First-principles data

compound & space group & theory & result \\
\hline
CrAm$_2$O$_4$ & I4/mmm, tetragonal & HSE06 & calculated minimum direct band gap 0.72 eV \\
C$_6$H$_{10}$N$_4$O$_8$S$_2$Zn & P$\bar{1}$, triclinic & HSE06 & calculated minimum direct band gap 6.22 eV; calculated band gap in the presence of spin-orbit coupling 6.19 eV \\
Eu2VSbO7 & Ima2 & HSE06 & calculated minimum direct band gap 0.21 eV \\
Sr$_2$La$_6$Cu$_3$IrO$_{16}$ & C2/m, monoclinic & HSE06 & calculated minimum direct band gap 1.61 eV \\